Relaxed structures from a DFT study of Fe on Al's site in InAl3P4 (P-43m)

They can include metastable forms and reference structures, such as a clean host or a free molecule. Learned potentials proposed many of the starting structures, and made any amorphous part.

A periodic cell (Al35FeIn12P48, atomic moments summing to 4.2 μB), relaxed in r2SCAN:
96
Lattice="5.5794 11.1589 5.5794 5.5794 5.5794 -11.1589 -5.5794 11.1589 -5.5794" pbc="T T T"
P 1.466 18.213 -15.258
Al 0 13.95 -13.948
P 4.117 12.612 -12.615
P 1.449 15.286 -12.609
Al 2.789 8.375 -11.155
In -0.003 11.166 -11.159
Al 2.788 13.95 -11.157
In -0.009 16.759 -11.17
Al 2.793 19.532 -11.159
In 5.584 5.601 -11.147
In 5.576 11.152 -11.146
P 4.132 9.679 -9.682
P 1.457 12.617 -9.699
P -1.457 15.287 -9.708
P 4.13 15.284 -9.708
P 1.461 18.196 -9.704
P 4.13 20.863 -9.705
P 7.039 23.774 -9.696
Al 0 8.37 -8.369
Fe 5.583 8.364 -8.368
Al 2.79 11.151 -8.374
Al 5.582 13.947 -8.371
Al 0.001 13.956 -8.372
Al 2.79 16.733 -8.373
Al 0.002 19.527 -8.373
Al 5.58 19.528 -8.369
Al 2.79 22.309 -8.369
Al 8.368 22.309 -8.367
P 4.114 7.056 -7.062
P 7.034 9.681 -7.053
P 1.455 9.703 -7.034
P -1.46 12.622 -7.044
P 4.12 12.614 -7.045
P 1.458 15.283 -7.031
P 7.031 15.283 -7.032
P 4.116 18.198 -7.043
P 9.696 18.2 -7.036
P 1.452 20.86 -7.032
P 7.028 20.862 -7.031
P 4.116 23.778 -7.042
Al 2.788 2.79 -5.58
In -0.005 5.585 -5.582
Al -2.79 8.37 -5.574
Al 2.79 8.368 -5.581
In 0.001 11.167 -5.582
In 5.585 11.153 -5.594
Al -2.789 13.95 -5.578
Al 2.794 13.945 -5.58
Al 8.37 13.951 -5.579
In 0.003 16.747 -5.58
In 5.579 16.747 -5.581
Al 2.79 19.529 -5.579
P 1.457 7.035 -4.123
P -1.446 9.702 -4.127
P 4.13 9.702 -4.132
P 1.462 12.616 -4.12
P 7.042 12.612 -4.123
P -1.448 15.283 -4.127
P 4.126 15.284 -4.129
P 9.709 15.287 -4.127
P 1.462 18.199 -4.116
P 7.04 18.197 -4.119
P 4.125 20.862 -4.125
Al 0 2.79 -2.787
Al 2.788 5.578 -2.789
Al 0.003 8.366 -2.785
Al -2.788 11.151 -2.79
Al 2.794 11.153 -2.794
Al 0.003 13.948 -2.789
Al 5.577 13.944 -2.796
Al -2.786 16.729 -2.787
Al 2.791 16.733 -2.789
Al 8.366 16.731 -2.788
Al 0.001 19.533 -2.787
Al 2.79 22.315 -2.789
P 1.454 4.124 -1.452
P 4.121 7.04 -1.462
P 1.458 9.704 -1.455
P -1.461 12.619 -1.463
P 4.116 12.619 -1.461
P 1.455 15.283 -1.453
P 7.026 15.278 -1.455
P -1.459 18.2 -1.461
P 4.115 18.201 -1.462
P 1.455 20.867 -1.447
Al 2.789 8.367 0.001
In 0.003 11.167 -0.003
In 5.58 11.166 -0.001
Al 2.789 13.949 0.003
In 0.001 16.744 -0.001
P 1.463 7.031 1.462
P 4.127 9.704 1.452
P 1.462 12.614 1.463
P 7.038 12.618 1.461
P 4.127 15.282 1.454
Al 2.792 11.153 2.793

A periodic cell (Al35FeIn12P48, charge +2, atomic moments summing to 2.9 μB), relaxed in r2SCAN:
96
Lattice="5.5794 11.1589 5.5794 5.5794 5.5794 -11.1589 -5.5794 11.1589 -5.5794" pbc="T T T"
P 1.459 18.259 -15.216
Al -0.004 13.954 -13.948
Al 2.81 16.744 -13.914
P 4.125 12.603 -12.595
P 1.456 15.283 -12.61
P 4.12 23.766 -12.609
In -0.014 11.173 -11.159
In 0.01 16.773 -11.178
In 5.555 5.628 -11.133
In 5.593 11.156 -11.143
Al 2.794 13.956 -11.149
Al 2.82 19.503 -11.142
P 1.452 12.62 -9.701
P 7.04 12.614 -9.692
P -1.462 15.302 -9.722
P 4.133 15.286 -9.7
P 1.461 18.192 -9.694
P 4.13 20.867 -9.702
P 7.039 23.78 -9.69
P 4.128 9.642 -9.647
Fe 5.578 8.382 -8.371
Al -2.802 11.178 -8.366
Al 2.769 11.171 -8.354
Al 0.002 13.974 -8.372
Al 5.584 13.958 -8.368
Al 2.797 16.735 -8.362
Al 0.01 19.53 -8.365
Al 5.58 19.528 -8.368
Al 2.784 22.309 -8.371
P 4.133 7.093 -7.08
P 7.042 9.621 -7.079
P 1.435 9.713 -7.034
P -1.464 12.631 -7.035
P 4.127 12.616 -7.044
P 1.456 15.284 -7.029
P 7.035 15.293 -7.033
P 4.117 18.206 -7.038
P 9.697 18.215 -7.037
P 1.449 20.866 -7.03
P 7.026 20.878 -7.036
P 4.115 23.78 -7.046
Al -2.796 8.382 -5.562
Al 2.773 8.408 -5.577
In 5.563 11.14 -5.608
In -0.008 11.187 -5.571
Al 8.362 13.95 -5.593
Al -2.771 13.993 -5.585
Al 2.791 13.955 -5.576
In 5.567 16.748 -5.592
In 0.02 16.766 -5.578
Al 2.786 19.54 -5.576
Al 8.344 19.533 -5.594
P 1.454 7.039 -4.136
P -1.45 9.712 -4.118
P 4.132 9.698 -4.123
P 1.469 12.617 -4.121
P 7.04 12.595 -4.148
P -1.428 15.286 -4.125
P 4.124 15.291 -4.128
P 9.699 15.288 -4.125
P 1.46 18.215 -4.107
P 7.018 18.212 -4.128
P 4.11 20.88 -4.119
Al 0 2.8 -2.798
Al -2.786 5.578 -2.788
Al 2.797 5.602 -2.799
Al 0.008 8.378 -2.777
Al 2.798 11.167 -2.786
Al 5.574 13.947 -2.813
Al 0.023 13.954 -2.782
Al -2.771 16.736 -2.815
Al 2.789 16.747 -2.787
Al 8.35 16.75 -2.824
Al -0.006 19.543 -2.776
Al 5.557 19.543 -2.791
P 1.454 4.132 -1.457
P 4.127 7.04 -1.456
P 1.468 9.703 -1.453
P 4.129 12.626 -1.46
P 1.468 15.288 -1.452
P 7.031 15.292 -1.47
P 4.11 18.214 -1.455
P -1.427 12.615 -1.449
P 1.45 20.893 -1.424
Al 2.802 8.373 -0.001
In 0.022 11.159 0.013
In 5.58 11.172 -0.001
Al 2.796 13.952 0.003
Al 8.366 13.958 -0.016
In 0.01 16.743 0.003
In 5.569 16.752 -0.014
P 4.13 9.706 1.458
P 1.468 12.622 1.467
P 7.035 12.632 1.454
P 4.13 15.291 1.451
Al 2.793 11.158 2.787

A periodic cell (Al17FeIn6P24, charge +2, net moment 3 μB), relaxed in HSE06:
48
Lattice="-5.5794 -5.5794 5.5794 -5.5794 5.5794 5.5794 -5.5794 0 -11.1589" pbc="T T T"
P -7.064 -1.436 -9.665
P -7.114 1.551 -7.087
P -9.721 -1.451 -7.011
P -9.766 4.187 -6.967
Al -8.322 -2.731 -5.596
In -5.504 0.071 -5.633
In -11.155 -0.038 -5.527
Al -8.436 2.85 -5.543
P -6.989 -1.393 -4.177
P -9.728 1.455 -4.112
P -9.65 -4.024 -4.042
P -12.694 -1.516 -4.024
Fe -11.172 -2.786 -2.778
Al -8.323 0.036 -2.844
Al -2.795 -0.001 -2.779
Al -11.17 2.808 -2.78
Al -14.008 0.04 -2.718
P -6.982 -4.118 -1.453
P -9.644 -1.52 -1.533
P -4.122 -1.459 -1.457
P -7.04 1.459 -1.462
P -9.693 4.138 -1.475
P -12.608 1.459 -1.442
Al -8.311 -2.828 0.013
In -11.181 -0.041 -0.034
In -5.601 -0.013 -0.015
Al -8.364 2.795 -0.004
In -0.091 0.07 0.066
P -9.693 1.421 1.416
P -9.692 -4.091 1.462
P -12.619 -1.45 1.454
P -7.042 -1.447 1.457
P -4.201 1.461 1.475
P -7.049 4.123 1.475
Al -11.16 -2.782 2.802
Al -5.596 -2.783 2.791
Al -13.897 0.009 2.835
Al -8.382 -0.017 2.797
Al -2.861 0.011 2.764
Al -11.133 2.797 2.757
Al -5.629 2.797 2.846
P -7.062 -4.085 4.14
P -9.712 -1.452 4.141
P -7.067 1.413 4.182
Al -8.446 -2.827 5.591
In -11.153 -0.012 5.607
Al -8.389 2.794 5.602
P -9.715 1.459 7.058

A periodic cell (Al17FeIn6P24, net moment 5 μB), relaxed in HSE06:
48
Lattice="-5.5794 -5.5794 5.5794 -5.5794 5.5794 5.5794 -5.5794 0 -11.1589" pbc="T T T"
P -9.709 -1.459 -7.025
P -7.053 1.466 -7.047
In -11.156 -5.57 -5.57
Al -8.363 -2.792 -5.582
In -11.169 -0.015 -5.567
In -5.583 0.01 -5.593
Al -8.379 2.788 -5.574
P -9.692 -4.111 -4.108
P -7.033 -1.453 -4.129
P -9.712 1.45 -4.123
Fe -11.162 -2.79 -2.788
Al -8.361 0.009 -2.796
Al -2.79 -0.001 -2.79
Al -11.16 2.792 -2.79
Al -5.579 2.788 -2.798
P -7.033 -4.123 -1.457
P -9.684 -1.468 -1.473
P -4.124 -1.459 -1.456
P -12.609 1.452 -1.456
P -7.028 1.457 -1.455
P -9.704 4.128 -1.457
Al -8.362 -2.79 0.002
In -11.151 -0.014 -0.016
In -5.579 -0.004 0.001
Al -8.37 2.789 -0.004
P -12.611 -1.458 1.447
P -9.703 1.45 1.448
P -9.701 -4.127 1.45
P -7.034 -1.456 1.461
P -1.456 -1.45 1.456
P -4.129 1.457 1.459
P -7.038 4.122 1.455
Al -5.584 -2.791 2.798
Al -13.941 -0.003 2.788
Al -8.371 0 2.79
Al -2.801 -0.003 2.791
Al -11.157 2.788 2.784
Al -5.586 2.789 2.795
P -7.041 -4.125 4.13
P -9.707 -1.458 4.118
P -7.04 1.45 4.132
P -4.129 4.125 4.129
Al -8.379 -2.79 5.579
In -11.159 -0.004 5.576
Al -8.371 2.789 5.584
P -9.713 1.458 7.036
P -7.056 -1.466 7.053
Al -8.38 0.009 8.375

A periodic cell (Al17FeIn6P24, charge -1, net moment 4 μB), relaxed in HSE06:
48
Lattice="-5.5794 -5.5794 5.5794 -5.5794 5.5794 5.5794 -5.5794 0 -11.1589" pbc="T T T"
P -7.039 -1.442 -9.696
Al -8.385 -0.004 -8.334
P -9.713 -1.472 -7.009
P -7.072 1.452 -7.037
In -11.133 -5.563 -5.557
Al -8.358 -2.822 -5.572
In -5.607 0.016 -5.604
Al -8.383 2.757 -5.584
P -9.671 -4.126 -4.119
P -7.031 -1.454 -4.125
P -9.719 1.442 -4.114
Fe -11.162 -2.792 -2.789
Al -5.585 -2.791 -2.794
Al -8.362 0.003 -2.772
Al -2.791 0.004 -2.79
Al -11.16 2.789 -2.79
P -7.036 -4.127 -1.457
P -9.662 -1.459 -1.464
P -4.124 -1.457 -1.455
P -12.603 1.444 -1.465
P -7.017 1.471 -1.457
P -9.702 4.137 -1.462
Al -8.363 -2.766 -0.005
In -11.13 -0.026 -0.032
In -5.581 0 0.004
Al -8.375 2.795 -0.009
P -9.695 -4.131 1.439
P -12.605 -1.47 1.429
P -7.028 -1.453 1.473
P -9.705 1.459 1.45
P -4.126 1.453 1.458
P -7.037 4.123 1.454
Al -11.153 -2.79 2.764
Al -5.59 -2.79 2.815
Al -13.936 -0.004 2.754
Al -8.371 0.01 2.79
Al -5.578 2.789 2.794
P -7.047 -4.131 4.141
P -9.713 -1.455 4.107
P -7.038 1.46 4.129
P -4.13 4.124 4.126
Al -8.378 -2.765 5.586
In -11.158 0.001 5.574
In -5.609 -0.027 5.606
Al -8.368 2.796 5.59
P -7.077 -1.456 7.042
P -9.724 1.471 7.038
Al -8.378 0.002 8.352

A periodic cell (Al17FeIn6P24, charge -2, net moment 3 μB), relaxed in HSE06:
48
Lattice="-5.5794 -5.5794 5.5794 -5.5794 5.5794 5.5794 -5.5794 0 -11.1589" pbc="T T T"
P -7.031 -1.444 -9.7
Al -8.363 0.005 -8.315
P -7.045 1.468 -7.058
P -9.712 -1.47 -7.012
Al -8.379 -2.841 -5.552
In -5.636 0.018 -5.615
Al -8.362 2.74 -5.605
In -11.196 -0.039 -5.536
P -9.698 -4.111 -4.099
P -12.628 -1.478 -4.104
P -7.034 -1.459 -4.117
P -9.711 1.448 -4.119
Fe -11.162 -2.792 -2.791
Al -5.593 -2.787 -2.787
Al -8.39 -0.02 -2.755
Al -2.792 0.016 -2.788
Al -11.16 2.779 -2.789
P -7.041 -4.129 -1.455
P -9.692 -1.481 -1.477
P -4.132 -1.447 -1.45
P -12.609 1.447 -1.459
P -7.024 1.469 -1.462
P -9.707 4.131 -1.458
Al -8.387 -2.752 -0.018
In -16.681 0.019 0.032
In -11.122 -0.04 -0.046
In -5.587 0.011 0.011
Al -8.376 2.799 -0.008
P -9.707 -4.135 1.438
P -12.608 -1.468 1.433
P -7.034 -1.453 1.471
P -9.719 1.465 1.45
P -4.121 1.45 1.458
P -7.033 4.136 1.452
Al -13.958 0.005 2.737
Al -11.155 -2.784 2.765
Al -5.585 -2.786 2.815
Al -8.369 0.025 2.787
Al -5.574 2.79 2.787
P -7.035 -4.133 4.143
P -9.703 -1.451 4.106
P -7.027 1.465 4.132
P -4.129 4.116 4.113
Al -8.355 -2.752 5.599
In -11.154 0.009 5.567
Al -8.364 2.802 5.591
P -9.717 1.467 7.039
Al -8.352 -0.019 8.335

A periodic cell (Al17FeIn6P24, charge +3, net moment 2 μB), relaxed in HSE06:
48
Lattice="-5.5794 -5.5794 5.5794 -5.5794 5.5794 5.5794 -5.5794 0 -11.1589" pbc="T T T"
P -7.121 1.544 -7.114
P -9.717 -1.473 -7.009
P -9.76 4.176 -6.973
Al -8.306 -2.747 -5.605
In -5.498 0.063 -5.643
Al -8.434 2.833 -5.553
In -11.145 -0.053 -5.539
P -6.983 -1.401 -4.186
P -9.729 1.445 -4.116
P -9.627 -4.026 -4.033
P -12.697 -1.537 -4.026
Al -8.311 0.025 -2.853
Fe -11.164 -2.788 -2.786
Al -2.789 -0.012 -2.794
Al -11.163 2.804 -2.79
P -9.626 -1.54 -1.555
P -6.99 -4.108 -1.469
P -4.11 -1.467 -1.466
P -12.595 1.446 -1.462
P -7.028 1.463 -1.465
P -9.686 4.129 -1.476
Al -8.307 -2.83 0.023
In -11.177 -0.052 -0.041
In -5.593 -0.035 -0.033
Al -8.355 2.787 -0.005
In -0.081 0.063 0.057
P -12.606 -1.47 1.434
P -9.677 1.407 1.405
P -9.69 -4.103 1.453
P -7.026 -1.45 1.455
P -1.475 -1.447 1.471
P -4.165 1.473 1.471
P -7.04 4.116 1.468
Al -11.126 2.784 2.734
Al -11.152 -2.791 2.785
Al -5.589 -2.792 2.793
Al -13.884 -0.026 2.826
Al -8.37 -0.029 2.791
Al -2.855 -0.031 2.757
Al -5.622 2.783 2.845
P -7.054 -4.103 4.126
P -9.715 -1.452 4.121
P -7.062 1.405 4.177
Al -8.431 -2.824 5.552
In -11.147 -0.029 5.601
Al -8.385 2.776 5.59
P -9.718 1.458 7.049
Al -8.43 0.022 8.429

A periodic cell (Al17FeIn6P24, charge +1, net moment 2 μB), relaxed in HSE06:
48
Lattice="-5.5794 -5.5794 5.5794 -5.5794 5.5794 5.5794 -5.5794 0 -11.1589" pbc="T T T"
P -7.054 -1.435 -9.671
P -7.123 1.523 -7.088
P -9.717 -1.465 -7.007
In -5.521 0.08 -5.665
Al -8.314 -2.762 -5.594
Al -8.43 2.818 -5.566
In -11.216 -5.496 -5.498
In -11.169 -0.067 -5.511
P -6.971 -1.402 -4.195
P -9.62 -4.053 -4.062
P -9.72 1.439 -4.118
Fe -11.163 -2.801 -2.79
Al -8.314 0.014 -2.843
Al -2.79 -0.007 -2.789
Al -11.163 2.793 -2.79
P -6.967 -4.129 -1.461
P -9.614 -1.522 -1.538
P -4.114 -1.47 -1.463
P -12.598 1.44 -1.455
P -7.028 1.458 -1.475
P -9.686 4.137 -1.492
In -11.151 -0.071 -0.067
Al -8.305 -2.821 -0.008
In -5.598 -0.022 -0.025
Al -8.363 2.792 -0.019
P -9.679 -4.106 1.44
P -12.608 -1.467 1.429
P -9.691 1.412 1.4
P -7.031 -1.459 1.456
P -4.2 1.446 1.463
P -7.041 4.113 1.464
Al -11.126 2.789 2.742
Al -11.148 -2.792 2.776
Al -5.592 -2.794 2.801
Al -13.88 0.003 2.804
Al -8.374 -0.018 2.787
Al -2.86 0.004 2.776
Al -5.619 2.787 2.841
P -7.062 -4.104 4.141
P -9.705 -1.465 4.125
P -7.053 1.405 4.177
P -4.191 4.179 4.191
Al -8.436 -2.823 5.594
In -11.141 -0.022 5.596
Al -8.374 2.788 5.6
P -7.129 -1.517 7.118
P -9.715 1.456 7.051
Al -8.425 0.018 8.421

A periodic cell (Al17FeIn6P24, charge +1, net moment 4 μB), relaxed in HSE06 with forces of up to 0.10 eV/Å left:
48
Lattice="-5.5794 -5.5794 5.5794 -5.5794 5.5794 5.5794 -5.5794 0 -11.1589" pbc="T T T"
P -7.082 1.519 -7.091
P -9.707 -1.458 -7.027
Al -8.346 -2.78 -5.596
In -5.516 0.038 -5.625
Al -8.404 2.826 -5.561
In -11.139 -0.047 -5.534
P -7.013 -1.421 -4.167
P -9.691 -4.104 -4.128
P -12.668 -1.529 -4.054
P -9.712 1.449 -4.114
Fe -11.111 -2.794 -2.783
Al -8.343 0.012 -2.807
Al -2.789 -0.008 -2.796
Al -11.175 2.791 -2.788
Al -5.586 2.79 -2.798
Al -13.986 0.009 -2.737
P -7.006 -4.105 -1.47
P -9.677 -1.467 -1.474
P -4.111 -1.459 -1.453
P -7.03 1.455 -1.463
P -9.694 4.128 -1.487
P -12.604 1.442 -1.445
Al -8.337 -2.792 -0.002
In -11.136 -0.013 -0.01
In -5.594 -0.02 -0.017
In -0.03 0.024 0.018
Al -8.36 2.796 -0.01
P -12.61 -1.444 1.445
P -9.684 1.45 1.439
P -9.691 -4.105 1.45
P -7.034 -1.453 1.461
P -1.466 -1.451 1.461
P -4.174 1.445 1.458
P -7.031 4.116 1.462
Al -5.593 -2.794 2.791
Al -13.922 0.017 2.791
Al -8.377 -0.012 2.792
Al -2.829 -0.004 2.752
Al -11.127 2.804 2.763
Al -5.605 2.776 2.821
P -7.052 -4.118 4.126
P -9.708 -1.466 4.126
P -7.047 1.409 4.172
P -4.163 4.133 4.154
Al -8.418 -2.834 5.574
In -11.161 -0.006 5.577
Al -8.38 2.779 5.598
P -9.713 1.442 7.049

A periodic cell (Al17FeIn6P24, charge +2, net moment 1 μB), relaxed in HSE06:
48
Lattice="-5.5794 -5.5794 5.5794 -5.5794 5.5794 5.5794 -5.5794 0 -11.1589" pbc="T T T"
P -7.056 -1.438 -9.673
P -7.128 1.53 -7.083
P -9.727 -1.456 -7.001
P -9.765 4.18 -6.966
Al -8.329 -2.74 -5.584
In -5.53 0.08 -5.641
Al -8.426 2.841 -5.55
In -11.224 -5.5 -5.502
In -11.177 -0.05 -5.519
P -6.997 -1.391 -4.17
P -9.736 1.455 -4.12
P -9.638 -4.041 -4.045
Fe -11.173 -2.784 -2.773
Al -8.333 0.036 -2.835
Al -2.797 0.001 -2.784
Al -11.168 2.807 -2.779
Al -14.008 0.029 -2.724
P -6.992 -4.102 -1.465
P -9.628 -1.523 -1.532
P -4.126 -1.455 -1.459
P -7.033 1.468 -1.456
P -9.697 4.141 -1.465
P -12.608 1.459 -1.445
Al -8.322 -2.82 0.023
In -11.16 -0.044 -0.048
In -5.595 -0.016 -0.014
Al -8.367 2.798 0
P -12.604 -1.449 1.442
P -9.689 1.419 1.415
P -9.699 -4.103 1.461
P -7.038 -1.442 1.464
P -4.18 1.482 1.483
P -7.048 4.125 1.474
Al -11.135 2.799 2.74
Al -11.158 -2.781 2.791
Al -5.6 -2.78 2.807
Al -13.901 -0.005 2.824
Al -8.374 -0.005 2.801
Al -2.855 -0.007 2.773
Al -5.628 2.8 2.855
P -7.059 -4.103 4.139
P -9.718 -1.441 4.129
P -7.066 1.425 4.19
Al -8.431 -2.811 5.572
In -11.157 -0.013 5.608
Al -8.393 2.799 5.603
P -7.129 -1.516 7.131
P -9.725 1.468 7.059

A periodic cell (Al17FeIn6P24, charge +1, net moment 4 μB), relaxed in DD-RSH-CAM:
48
Lattice="-5.5794 -5.5794 5.5794 -5.5794 5.5794 5.5794 -5.5794 0 -11.1589" pbc="T T T"
P -7.111 1.479 -7.056
Al -8.342 -2.789 -5.602
In -11.137 -0.034 -5.554
In -5.528 0.02 -5.605
Al -8.408 2.817 -5.554
P -9.663 -4.124 -4.14
P -7.034 -1.432 -4.146
P -9.718 1.45 -4.109
Fe -11.107 -2.791 -2.785
Al -8.345 0.024 -2.795
Al -2.789 -0.005 -2.792
Al -11.171 2.797 -2.787
Al -5.582 2.784 -2.796
P -7.02 -4.115 -1.466
P -4.112 -1.463 -1.459
P -9.654 -1.446 -1.453
P -12.601 1.447 -1.458
P -7.03 1.466 -1.456
P -9.692 4.129 -1.48
Al -8.334 -2.789 0.006
In -11.146 -0.006 -0.002
In -5.587 -0.015 -0.016
In -0.018 0.013 0.008
Al -8.368 2.793 -0.001
P -9.69 -4.109 1.449
P -12.604 -1.46 1.449
P -7.029 -1.451 1.462
P -1.463 -1.452 1.459
P -4.155 1.445 1.458
P -9.692 1.455 1.455
P -7.038 4.115 1.464
Al -5.596 -2.795 2.79
Al -13.919 0.003 2.784
Al -8.375 -0.011 2.791
Al -2.829 -0.018 2.76
Al -11.141 2.8 2.776
Al -5.594 2.78 2.803
P -7.048 -4.12 4.128
P -9.714 -1.459 4.119
P -4.129 -1.472 4.13
P -4.148 4.124 4.138
P -7.047 1.427 4.151
Al -8.417 -2.823 5.563
In -11.162 -0.003 5.582
Al -8.373 2.786 5.592
P -9.713 1.458 7.043
P -7.113 -1.486 7.065
Al -8.408 0.02 8.407

A periodic cell (Al17FeIn6P24, net moment 5 μB), relaxed in DD-RSH-CAM:
48
Lattice="-5.5794 -5.5794 5.5794 -5.5794 5.5794 5.5794 -5.5794 0 -11.1589" pbc="T T T"
P -9.709 -1.465 -7.026
P -7.071 1.448 -7.029
In -11.158 -5.578 -5.578
Al -8.355 -2.793 -5.588
In -5.581 0.001 -5.585
Al -8.387 2.787 -5.569
P -9.674 -4.131 -4.127
P -7.035 -1.457 -4.124
P -9.714 1.45 -4.117
Fe -11.162 -2.789 -2.788
Al -8.353 0.014 -2.793
Al -2.791 -0.001 -2.789
Al -11.161 2.794 -2.79
P -7.035 -4.123 -1.457
P -9.665 -1.451 -1.455
P -4.121 -1.461 -1.459
P -12.608 1.452 -1.461
P -7.026 1.463 -1.453
P -9.7 4.125 -1.459
Al -8.354 -2.79 0.01
In -11.15 -0.006 -0.006
In -5.578 -0.005 0
Al -8.369 2.79 -0.002
P -12.611 -1.463 1.447
P -9.697 -4.126 1.452
P -7.032 -1.454 1.467
P -1.461 -1.452 1.458
P -9.699 1.457 1.454
P -4.128 1.457 1.459
P -7.04 4.121 1.457
Al -11.157 -2.793 2.78
Al -5.586 -2.793 2.799
Al -13.933 -0.009 2.789
Al -8.371 0.002 2.79
Al -2.808 -0.01 2.79
Al -11.158 2.788 2.787
Al -5.586 2.788 2.792
P -7.045 -4.125 4.129
P -9.708 -1.457 4.111
P -7.043 1.457 4.126
P -4.125 4.12 4.123
Al -8.388 -2.789 5.572
In -11.16 -0.005 5.577
In -5.59 -0.006 5.582
Al -8.373 2.791 5.583
P -7.075 -1.448 7.034
P -9.715 1.464 7.034
Al -8.388 0.015 8.373

A periodic cell (Al17FeIn6P24, charge -1, net moment 4 μB), relaxed in DD-RSH-CAM:
48
Lattice="-5.5794 -5.5794 5.5794 -5.5794 5.5794 5.5794 -5.5794 0 -11.1589" pbc="T T T"
Al -8.396 -0.014 -8.335
P -9.715 -1.481 -7.008
P -7.097 1.427 -7.014
Al -8.347 -2.824 -5.579
In -5.605 0.006 -5.595
Al -8.393 2.755 -5.576
P -9.646 -4.152 -4.142
P -7.035 -1.459 -4.118
P -9.721 1.441 -4.106
Fe -11.162 -2.791 -2.789
Al -5.586 -2.791 -2.789
Al -8.351 0.012 -2.769
Al -2.791 0.003 -2.79
Al -11.161 2.793 -2.789
P -7.038 -4.127 -1.455
P -4.122 -1.459 -1.458
P -12.601 1.442 -1.472
P -7.012 1.479 -1.453
P -9.697 4.134 -1.464
P -9.636 -1.434 -1.439
Al -8.351 -2.765 0.006
In -16.713 0.006 0.013
In -11.128 -0.015 -0.021
In -5.579 -0.001 0.003
Al -8.373 2.797 -0.007
P -9.69 -4.131 1.44
P -12.603 -1.477 1.427
P -7.025 -1.45 1.481
P -1.464 -1.444 1.464
P -9.701 1.468 1.458
P -4.124 1.453 1.457
P -7.039 4.122 1.457
Al -11.15 -2.792 2.761
Al -5.593 -2.792 2.818
Al -13.925 -0.013 2.755
Al -8.371 0.013 2.79
Al -5.577 2.789 2.79
P -7.052 -4.13 4.141
P -9.716 -1.452 4.099
P -7.042 1.469 4.123
P -4.126 4.118 4.118
Al -8.389 -2.764 5.576
In -11.159 -0.001 5.574
In -5.611 -0.016 5.595
Al -8.369 2.798 5.588
P -7.103 -1.431 7.017
P -9.729 1.479 7.035
Al -8.39 0.011 8.349

A periodic cell (Al17FeIn6P24, charge -2, net moment 3 μB), relaxed in DD-RSH-CAM:
48
Lattice="-5.5794 -5.5794 5.5794 -5.5794 5.5794 5.5794 -5.5794 0 -11.1589" pbc="T T T"
P -7.038 -1.438 -9.683
P -9.711 -1.489 -7.004
P -7.104 1.415 -7.013
In -11.136 -5.566 -5.568
Al -8.348 -2.849 -5.572
In -5.602 0.013 -5.593
Al -8.394 2.728 -5.582
P -9.641 -4.163 -4.142
P -7.037 -1.461 -4.118
P -9.719 1.435 -4.098
Fe -11.162 -2.792 -2.789
Al -5.59 -2.784 -2.789
Al -8.343 0.014 -2.753
Al -2.791 -0.007 -2.791
Al -11.163 2.772 -2.789
P -4.117 -1.464 -1.459
P -12.607 1.436 -1.476
P -9.705 4.14 -1.48
P -7.029 -4.126 -1.448
P -9.627 -1.427 -1.431
P -7.01 1.491 -1.447
Al -8.352 -2.753 0.002
In -11.126 -0.01 -0.018
In -5.585 -0.02 -0.002
Al -8.386 2.813 -0.015
P -9.686 -4.126 1.442
P -12.608 -1.484 1.419
P -4.133 1.454 1.448
P -7.027 -1.451 1.491
P -9.699 1.474 1.462
P -7.043 4.117 1.459
Al -11.155 -2.785 2.753
Al -5.592 -2.785 2.825
Al -13.914 -0.005 2.753
Al -8.374 0.005 2.794
Al -2.828 -0.006 2.825
Al -5.57 2.799 2.791
P -7.057 -4.128 4.138
P -9.721 -1.46 4.093
P -7.041 1.477 4.116
P -4.12 4.118 4.12
Al -8.386 -2.753 5.579
In -11.154 -0.018 5.579
In -5.61 -0.01 5.589
Al -8.357 2.81 5.596
P -7.108 -1.423 7.006
P -9.732 1.491 7.031
Al -8.396 0.013 8.331

A periodic cell (Al17FeIn6P24, charge +3, net moment 2 μB), relaxed in DD-RSH-CAM:
48
Lattice="-5.5794 -5.5794 5.5794 -5.5794 5.5794 5.5794 -5.5794 0 -11.1589" pbc="T T T"
P -7.053 -1.45 -9.682
P -7.14 1.501 -7.074
P -9.719 -1.483 -7.011
P -9.747 4.162 -6.987
Al -8.31 -2.759 -5.605
In -11.139 -0.041 -5.551
In -5.493 0.043 -5.624
Al -8.43 2.822 -5.551
P -6.995 -1.411 -4.174
P -9.609 -4.07 -4.076
P -9.729 1.45 -4.112
Fe -11.163 -2.783 -2.786
Al -8.314 0.029 -2.841
Al -2.789 -0.011 -2.795
Al -11.163 2.798 -2.789
P -7.001 -4.106 -1.471
P -9.6 -1.496 -1.507
P -4.103 -1.467 -1.465
P -12.596 1.45 -1.464
P -7.023 1.47 -1.47
P -9.686 4.126 -1.483
Al -8.306 -2.818 0.028
In -11.179 -0.039 -0.029
In -5.596 -0.033 -0.033
In -0.083 0.043 0.037
Al -8.355 2.791 -0.013
P -12.605 -1.477 1.435
P -9.669 1.424 1.416
P -9.684 -4.098 1.456
P -7.025 -1.45 1.466
P -4.153 1.474 1.475
P -7.044 4.116 1.466
Al -11.131 2.787 2.745
Al -11.15 -2.791 2.781
Al -5.592 -2.793 2.796
Al -13.885 -0.032 2.814
Al -8.371 -0.029 2.792
Al -2.855 -0.04 2.768
Al -5.622 2.783 2.835
P -7.06 -4.1 4.122
P -9.717 -1.454 4.111
P -7.071 1.419 4.17
Al -8.432 -2.813 5.545
In -11.146 -0.024 5.597
Al -8.386 2.779 5.6
P -7.143 -1.496 7.087
P -9.722 1.462 7.055
Al -8.426 0.026 8.419
